The (110) surface of Ti2Ni2GeSi (space group Pmc21) (9.7 Å film) was studied in DFT (LDA), where its theoretical bandgap equals 0.0 eV. Within DFT (PBEsol), FeKCl4 (space group P2_1/c) is found to have a theoretical bandgap of 1.2 eV. Within hybrid DFT (HSE06), Pd4LaGe2(001) surface (space group P4_2/mnm) (9.8 Å thick) is found to have a theoretical bandgap of 0.0 eV. AgCs2Cl (space group Cmcm) was studied in DFT (PBEsol), where its theoretical bandgap equals 0.0 eV. Within DFT (PBEsol), PbGe2Si5 (space group Fmm2) is found to have a theoretical bandgap of 0.2 eV. The (11-20) surface of Ba2AuCuAs2 (space group P-6m2) (4.4 Å film) was studied in hybrid DFT (HSE06), where its theoretical bandgap equals 1.4 eV. Within hybrid DFT (HSE06), the (11-20) surface of LaLuO3 (space group P3m1) (3.7 Å film) is found to have a theoretical bandgap of 4.0 eV. In experiments on bulk LaLuO3 (perovskite, Pnma), the optical gap is 5.6 eV. ZnRhHfSc(110) surface (space group P4mm) (4.6 Å thick) was studied in optPBE-vdW, where its theoretical bandgap equals 0.0 eV. Ga2In3As3Sb2(100) surface (space group Imm2) (4.3 Å thick) was studied in hybrid DFT (HSE06), where its theoretical bandgap equals 1.3 eV. CaSbO4(100) surface (space group P-1) (15.4 Å thick) was studied in DFT (r2SCAN), where its theoretical bandgap equals 2.8 eV. Pt5Rh (space group Cmmm) was studied in hybrid DFT (HSE06), where its theoretical bandgap equals 0.0 eV. Within DFT (r2SCAN), La4As2TeS(110) surface (space group Imma) (12.2 Å thick) is found to have a theoretical bandgap of 0.0 eV. Within evGW0@r²SCAN, CsRbBa2AsSb (space group P4mm) is found to have a theoretical bandgap of 1.5 eV. Within DFT (LDA), HfBaP2(11-20) surface (space group R-3m) (9.7 Å thick) is found to have a theoretical bandgap of 0.0 eV. Mo2STe3 (space group Pmn2_1) was studied in DD-r²SCANH, where its theoretical bandgap equals 1.0 eV. Within hybrid DFT (HSE06), the (100) surface of In3Ga2As5 (space group C2) (14.0 Å film) is found to have a theoretical bandgap of 1.4 eV. Within HISS+SOC, AgMgRbTe2(100) surface (space group I-4m2) (9.0 Å thick) (remark: doubtful: the cells may differ in a second way, such as a distortion that only some of them made, so their differences needn't come from the stated change) is found to have a theoretical bandgap of 2.3 eV. Sn2NiAuBa(100) surface (space group P4/nmm) (4.7 Å thick) was studied in DFT (LDA), where its theoretical bandgap equals 0.0 eV. Ni2Co4Ru (space group I4mm) was studied in rVV10, where its theoretical bandgap equals 0.0 eV. Within hybrid DFT (HSE06), a two-dimensional (2D) nanosheet of Cr3TiTe8 (space group R-3m) (thickness of 2 layers) is found to have a theoretical bandgap of 0.0 eV. Within HISS, Ag2NaCl3(100) surface (space group I4/mmm) (5.8 Å thick) is found to have a theoretical bandgap of 3.6 eV. The (11-20) surface of K5LiSb2 (space group R-3m) (11.9 Å film) was studied in hybrid DFT (HSE06), where its theoretical bandgap equals 0.8 eV. CuIr2La2 (space group Immm) was studied in hybrid DFT (HSE06), where its theoretical bandgap equals 0.0 eV. Within HSE12+SOC, a film with its surfaces parallel to the (110) planes of HfO2 (film thickness ~11 Å) is found to have a theoretical bandgap of 5.6 eV. AgV2S4 (space group Imm2) was studied in PBEsol+DMFT, where its theoretical bandgap equals 0.0 eV. Within rSCAN, Sc2Pt4SiGe (space group Amm2) is found to have a theoretical bandgap of 0.0 eV. Ag2ClI (space group I-42d) was studied in hybrid DFT (HSE06), where its theoretical bandgap equals 2.5 eV. Within HSE12s, AlInSrGe2(11-20) surface (space group P3m1) (8.7 Å thick) is found to have a theoretical bandgap of 0.3 eV. Zn3Cd2S2Te3 (space group R3m) was studied in HISS, where its theoretical bandgap equals 1.3 eV. Within DFT (PBEsol), the (100) surface of LaCoBN (space group P4/nmm) (16.6 Å film) is found to have a theoretical bandgap of 0.0 eV. Within hybrid DFT (HSE06), Al4ScY3(110) surface (space group P4/mmm) (7.4 Å thick) is found to have a theoretical bandgap of 0.0 eV. Within HSEsol, Al3Pd4Zr(10-10) surface (space group R-3m) (6.3 Å thick) is found to have a theoretical bandgap of 0.0 eV.